Simulation summary

(0001) trigonal VGaSb surface in P3112, d_slab = 11.6 Å by DFT-PBEsol -> net spin moment 0.21 Bohr magnetons per atom
(1 1 0) orthorhombic CoPd2Ni surface in Pmm2, d_slab = 8.5 Å by DFT-PBEsol -> net spin moment 0.83 Bohr magnetons per atom